We ran transition-state theory with Eckart tunneling on ωB97M-V//ωB97X-D3(BJ) on the gas-phase oxidative addition WCp2 + NH3 → WH(NH2)Cp2 (remark: this method missed its lab check on rates; needs a change of spin, so may be far slower; another path, which needs no crossing of spins, may set the rate; may be far slower at low pressure; strong spin-orbit coupling is left out) and found that its common logarithm of the limiting high-pressure reaction probability per collision via the singlet route at 100 °C is -10.2, its common logarithm of the limiting high-pressure reaction probability per collision via the singlet route at 200 °C is -9.1, its common logarithm of the limiting high-pressure reaction probability per collision via the singlet route at 300 °C is -8.3 and its common logarithm of the limiting high-pressure reaction probability per collision via the singlet route at 400 °C is -7.6. We ran transition-state theory with Eckart tunneling on ωB97M-V//ωB97X-D3(BJ) on the gas-phase oxidative addition of CH3OH to Cu(acac) to form CuH(CH3O)(acac) (acac: acetylacetonate) (remark: this method missed its lab check on rates; may be far slower at low pressure) and found that its log10 of the reaction efficiency k/k_coll at 100 °C in the high-pressure limit is -21.8, its log10 of the reaction efficiency k/k_coll at 200 °C in the high-pressure limit is -18.4, its log10 of the reaction efficiency k/k_coll at 300 °C in the high-pressure limit is -16.1 and its log10 of the reaction efficiency k/k_coll at 400 °C in the high-pressure limit is -14.5. We ran transition-state theory with Eckart tunneling on ωB97M-V//ωB97X-D3(BJ) on the gas-phase oxidative addition Rh(hfac)(CO)2 + CH3CH2I → Rh(C2H5)(hfac)I(CO)2 (hfac: hexafluoroacetylacetonate) (remark: this method missed its lab check on rates; may be far slower at low pressure; backside and radical paths weren't searched) and found that its log10 of the reaction efficiency k/k_coll at 100 °C in the high-pressure limit is -24.9, its log10 of the reaction efficiency k/k_coll at 200 °C in the high-pressure limit is -20.9, its log10 of the reaction efficiency k/k_coll at 300 °C in the high-pressure limit is -18.2 and its log10 of the reaction efficiency k/k_coll at 400 °C in the high-pressure limit is -16.4. We ran transition-state theory with Eckart tunneling on ωB97M-V//ωB97X-D3(BJ) on the gas-phase oxidative-addition pathway from Pt(CH2CHCH2)2 + SiHCl3 to PtH(CH2CHCH2)2(SiCl3) (remark: this method missed its lab check on rates; may be far slower at low pressure) and found that its log10 of the reaction efficiency k/k_coll at 100 °C in the high-pressure limit is -10.0, its log10 of the reaction efficiency k/k_coll at 200 °C in the high-pressure limit is -9.1, its log10 of the reaction efficiency k/k_coll at 300 °C in the high-pressure limit is -8.5 and its log10 of the reaction efficiency k/k_coll at 400 °C in the high-pressure limit is -8.1.